First-principles data

Sc2SnO4 [No. 62] by B3LYP (remark: without LO-TO splitting) -> highest phonon wavenumber at q = 0 (without LO–TO splitting) 646 cm^-1